{"compound": "monoclinic IrBr3Cl", "space_group": "Cc, no. 9", "method": "r2SCAN+rVV10", "volume [Å³ per atom]": 26}
{"compound": "Fr2NpF6", "space_group": "P-3m1", "method": "r2SCAN meta-GGA", "volume [Å³ per atom]": 22}
{"compound": "orthorhombic Sc2SiSb", "space_group": "Cmcm, no. 63", "method": "r2SCAN meta-GGA", "volume [Å³ per atom]": 22}
{"compound": "tetragonal Na2CaAsF", "space_group": "P4/mmm, no. 123", "method": "r2SCAN meta-GGA", "volume [Å³ per atom]": 19}